r2SCAN-D4//ωB97X-D3(BJ) run on polar dissociation of an isolated SnFCl molecule to SnCl⁺ and F⁻ by electron impact (remark: not checked against measurements) finished: thermodynamic energy threshold E_thr at 0 K = 9.07 eV
r2SCAN-D4//ωB97X-D3(BJ) run on the gas-phase dissociative ionization e⁻ + CoEt(CO)3 → Co(CO)3⁺ + C2H5 + 2 e⁻ (remark: not checked against measurements; the double hybrid and the other functionals disagree) finished: thermodynamic energy threshold E_thr at 0 K = 9.76 eV
ωB97M-V//ωB97X-D3(BJ) run on gas-phase ion-pair formation e⁻ + ReMe → Re⁺ + CH3⁻ + e⁻ (remark: not checked against measurements; unsure, as CCSD(T) disagrees) finished: thermodynamic energy threshold E_thr at 0 K = 9.95 eV
B2GP-PLYP-D3(BJ)//ωB97X-D3(BJ) run on gas-phase dissociative ionization e⁻ + Hnacnac → CH3NHC(CH2)CHC(CH3)NCH3⁺ (rearranged) + H + 2 e⁻, parent molecule: N,N'-dimethyl-2,4-pentanediimine (enamine) (remark: this method's mean absolute error is over its lab check's limit) finished: thermodynamic energy threshold E_thr at 0 K = 10.36 eV
r2SCAN-D4//ωB97X-D3(BJ) run on gas-phase dissociative electron attachment e⁻ + Te(vinyl)2 → Te(vinyl)⁻ + C2H3 (remark: not checked against measurements) finished: thermodynamic energy threshold E_thr at 0 K = 0.51 eV
ωB97M-V//ωB97X-D3(BJ) run on gas-phase negative ion formation via e⁻ + ZrHCl2 → ZrCl2⁻ + H (remark: not checked against measurements) finished: thermodynamic energy threshold E_thr at 0 K = 1.56 eV
B2GP-PLYP-D3(BJ)//ωB97X-D3(BJ) run on Br⁺ + Sc + 2e⁻ channel in the electron ionization of gas-phase ScBr (remark: not checked against measurements; includes a large, rough spin-orbit shift; a ground state's spin is unsure) finished: thermodynamic energy threshold E_thr at 0 K = 15.49 eV
B2GP-PLYP-D3(BJ)//ωB97X-D3(BJ) run on gas-phase ion-pair formation e⁻ + TiEtCl3 → TiCl3⁻ + C2H5⁺ + e⁻ (remark: not checked against measurements) finished: thermodynamic energy threshold E_thr at 0 K = 8.33 eV
B2GP-PLYP-D3(BJ)//ωB97X-D3(BJ) run on gas-phase dissociative electron attachment e⁻ + Ti(NEt2) → Ti⁻ + NEt2 (remark: not checked against measurements; a ground state's spin is unsure; an electronic state is unsure) finished: thermodynamic energy threshold E_thr at 0 K = 2.84 eV
r2SCAN-D4//ωB97X-D3(BJ) run on the gas-phase dissociative ionization e⁻ + NO → N + O⁺ + 2 e⁻ (remark: not checked against measurements) finished: thermodynamic energy threshold E_thr at 0 K = 20.15 eV
B2GP-PLYP-D3(BJ)//ωB97X-D3(BJ) run on the gas-phase dissociative ionization e⁻ + Ru(allyl)Cl(CO) → RuCl(CO)⁺ + allyl + 2 e⁻ (remark: not checked against measurements) finished: thermodynamic energy threshold E_thr at 0 K = 12.29 eV
r2SCAN-D4//ωB97X-D3(BJ) run on the gas-phase ion-pair formation e⁻ + Zr(NEtMe) → Zr⁻ + NEtMe⁺ (rearranged) + e⁻ (remark: not checked against measurements; a ground state's spin is unsure; an atom's spin-orbit lowering may be too small) finished: thermodynamic energy threshold E_thr at 0 K = 8.08 eV
PBE0-D3(BJ)//ωB97X-D3(BJ) run on the gas-phase dissociative ionization e⁻ + BuPO3H2 → CH3CH2CH2CH2PO2OH⁺ (rearranged) + H + 2 e⁻, parent molecule: butylphosphonic acid (remark: not checked against measurements) finished: thermodynamic energy threshold E_thr at 0 K = 12.18 eV
ωB97M-V//ωB97X-D3(BJ) run on the gas-phase dissociative ionization e⁻ + Ni(MeCp)(allyl) → Ni(allyl)⁺ + MeCp + 2 e⁻ (remark: not checked against measurements) finished: thermodynamic energy threshold E_thr at 0 K = 10.42 eV
r2SCAN-D4//ωB97X-D3(BJ) run on ReBr⁺ + O + 2e⁻ channel in electron ionization of gaseous ReOBr (remark: not checked against measurements; includes a large, rough spin-orbit shift) finished: thermodynamic energy threshold E_thr at 0 K = 14.60 eV
PBE0-D3(BJ)//ωB97X-D3(BJ) run on gas-phase dissociative electron attachment e⁻ + TeH(NEtMe) → TeH + NEtMe⁻ (remark: not checked against measurements) finished: thermodynamic energy threshold E_thr at 0 K = 1.08 eV
ωB97M-V//ωB97X-D3(BJ) run on the gas-phase ion-pair formation e⁻ + NiPr2 → NiPr⁺ (rearranged) + iPr⁻ + e⁻, parent molecule: diisopropylaminyl radical (remark: not checked against measurements) finished: thermodynamic energy threshold E_thr at 0 K = 9.75 eV
CCSD(T)//ωB97X-D3(BJ) run on the gas-phase dissociative electron attachment e⁻ + Mg(OMe)2 → Mg(OMe) + OCH3⁻ (remark: not checked against measurements) finished: thermodynamic energy threshold E_thr at 0 K = 2.63 eV
r2SCAN-D4//ωB97X-D3(BJ) run on GeHF⁺ + F + 2e⁻ channel in electron ionization of gaseous GeHF2 (remark: not checked against measurements) finished: thermodynamic energy threshold E_thr at 0 K = 13.66 eV
ωB97M-V//ωB97X-D3(BJ) run on gas-phase ion-pair formation e⁻ + ZrCl4(py) → ZrCl3(py)⁺ + Cl⁻ + e⁻, py: pyridine (remark: not checked against measurements) finished: thermodynamic energy threshold E_thr at 0 K = 6.80 eV
CCSD(T)//ωB97X-D3(BJ) run on polar dissociation of an isolated SF2Cl molecule to SFCl⁺ and F⁻ by electron impact (remark: not checked against measurements) finished: thermodynamic energy threshold E_thr at 0 K = 8.37 eV
PBE0-D3(BJ)//ωB97X-D3(BJ) run on SnF3⁺ + Br + 2e⁻ channel in electron ionization of gaseous SnF3Br (remark: not checked against measurements) finished: thermodynamic energy threshold E_thr at 0 K = 13.17 eV
B2GP-PLYP-D3(BJ)//ωB97X-D3(BJ) run on WCl4(C2H4)⁺ + Cl + 2e⁻ channel in electron ionization of gaseous WCl5(C2H4) (remark: not checked against measurements) finished: thermodynamic energy threshold E_thr at 0 K = 10.51 eV
CCSD(T)//ωB97X-D3(BJ) run on gas-phase negative ion formation via e⁻ + NHCl → NCl⁻ + H (remark: not checked against measurements) finished: thermodynamic energy threshold E_thr at 0 K = 2.63 eV
ωB97M-V//ωB97X-D3(BJ) run on gas-phase dissociative ionization e⁻ + InMe(OH)2 → InMe(OH) + OH⁺ + 2 e⁻ (remark: not checked against measurements) finished: thermodynamic energy threshold E_thr at 0 K = 16.72 eV
PBE0-D3(BJ)//ωB97X-D3(BJ) run on the gas-phase dissociative electron attachment e⁻ + P(SH) → P⁻ + SH (remark: not checked against measurements; a ground state's spin is unsure) finished: thermodynamic energy threshold E_thr at 0 K = 2.10 eV
ωB97M-V//ωB97X-D3(BJ) run on HfH⁺ + Cl + 2e⁻ channel in electron ionization of gaseous HfHCl (remark: not checked against measurements; spin-contaminated) finished: thermodynamic energy threshold E_thr at 0 K = 11.97 eV
B2GP-PLYP-D3(BJ)//ωB97X-D3(BJ) run on gas-phase negative ion formation via e⁻ + ZrF(OH) → Zr(OH)⁻ + F (remark: not checked against measurements; a ground state's spin is unsure; spin-contaminated) finished: thermodynamic energy threshold E_thr at 0 K = 6.31 eV
PBE0-D3(BJ)//ωB97X-D3(BJ) run on the gas-phase ion-pair formation e⁻ + Sn(SiMe3)Cl3 → Sn(SiMe3)Cl2⁺ + Cl⁻ + e⁻ (remark: not checked against measurements) finished: thermodynamic energy threshold E_thr at 0 K = 7.12 eV
ωB97M-V//ωB97X-D3(BJ) run on gas-phase ion-pair formation e⁻ + SbH2(OiPr) → SbH2⁻ + OiPr⁺ (rearranged) + e⁻ (remark: not checked against measurements) finished: thermodynamic energy threshold E_thr at 0 K = 6.97 eV
r2SCAN-D4//ωB97X-D3(BJ) run on reaction GeH2(OH2)(g) + e⁻ → GeH(OH2)(g) + H⁻(g) (remark: not checked against measurements) finished: thermodynamic energy threshold E_thr at 0 K = 2.24 eV
r2SCAN-D4//ωB97X-D3(BJ) run on the gas-phase ion-pair formation e⁻ + AsClBr → AsBr⁺ + Cl⁻ + e⁻ (remark: not checked against measurements) finished: thermodynamic energy threshold E_thr at 0 K = 8.46 eV